r²SCAN gives Zn substituting for Ni in BiNiF6 [R-3] (1 in 4) a DOS within ~0.4 eV of E_F of 0.185 states/eV per atom.
HSE gives ZrWSi [Pnma] a DOS within ~0.4 eV of E_F of 0.313 states/eV per atom.
r²SCAN-L gives Nb-site Mn in HfNb2Mo3 [P4/mmm] (1 in every 8 substituted) a DOS within ~0.4 eV of E_F of 0.970 states/eV per atom.
HSE predicts that Hf2Ti3Si4 [P21/c] has a DOS within ~0.4 eV of E_F of 0.445 states/eV per atom.
HSE predicts that Sc-site Hf in ScRuNiZn [F-43m] (1 in every 8 substituted) has a DOS within ~0.4 eV of E_F of 0.395 states/eV per atom.
HISS predicts that VW2B2 [P4/mbm] has a DOS within ~0.4 eV of E_F of 0.288 states/eV per atom.
HSE predicts that Hf2Ta2AlC3 [P63/mmc] has a DOS within ~0.4 eV of E_F of 0.213 states/eV per atom.
HSE predicts that HfIrGa5 [P4/mmm] has a DOS within ~0.4 eV of E_F of 0.283 states/eV per atom.
HSE predicts that Ca20InHg11 [Cmm2] has a DOS within ~0.4 eV of E_F of 0.684 states/eV per atom.
HSE gives a neutral Rh-on-Pd antisite in RhPd2Cu5 [I4/mmm] (calculated in a cell of 32 atoms) a DOS within ~0.4 eV of E_F of 0.471 states/eV per atom.
BEEF-vdW gives Sb-site Bi in Hf10VSnSb4 [C2] (1 in every 8 substituted) a DOS within ~0.4 eV of E_F of 0.825 states/eV per atom.
r²SCAN gives a neutral Cu-on-Ni antisite in Heusler Ni2CuSb (calculated in a cell of 32 atoms) a DOS within ~0.4 eV of E_F of 0.462 states/eV per atom.
MS1 gives Pt-site B in sudovikovite (PtSe2) (1 in every 9 substituted) a DOS within ~0.4 eV of E_F of 0.211 states/eV per atom.
GGA-PBEsol gives a neutral Bi vacancy in Ti6InBi [Amm2] (32-atom cell) (remark: doubtful: the average over energy may be far from the value at the Fermi level itself, and can even change the other way) a DOS within ~0.4 eV of E_F of 1.356 states/eV per atom.
r²SCAN gives Ga substituting for Ge in Co6BGe2 [P-62m] (1 in 6) a DOS within ~0.4 eV of E_F of 0.819 states/eV per atom, a spin polarisation in the vicinity of the Fermi level of -71.10 %, a net spin magnetisation per cell of 22.82 μB and a largest on-site spin moment of 1.423 μB.
vdW-DF3-opt2 predicts that S-site C in 1T-NbS2 (12.5% C substitution) has a DOS within ~0.4 eV of E_F of 0.371 states/eV per atom.
HSE gives TiMo2Si2C5 [P3m1] a DOS within ~0.4 eV of E_F of 0.351 states/eV per atom.
LDA predicts that a neutral Cu-on-Au antisite (site 1 of 2) in Au3Cu5Sn8 [P-3m1] (48-atom cell) has a DOS within ~0.4 eV of E_F of 0.352 states/eV per atom.
r²SCAN+D3(BJ) gives ZrRu6P4 [P-6m2] a DOS within ~0.4 eV of E_F of 0.348 states/eV per atom.
GGA-PBEsol predicts that ZrZnInAl [Pmmm] has a DOS within ~0.4 eV of E_F of 0.279 states/eV per atom.
r²SCAN+SOC predicts that Zn-site Ga in TaIrRhZn [I-4m2] (20% Ga substitution) has a DOS within ~0.4 eV of E_F of 0.295 states/eV per atom.
r²SCAN predicts that Ta-site Nb in MgTaRh2 [P4/mmm] (1 in every 8 substituted) has a DOS within ~0.4 eV of E_F of 0.569 states/eV per atom.
BEEF-vdW gives ScAu4 [I4/m] a DOS within ~0.4 eV of E_F of 0.310 states/eV per atom.
LDA+SOC predicts that Mg3Y2Cu [R-3m] has a DOS within ~0.4 eV of E_F of 1.001 states/eV per atom.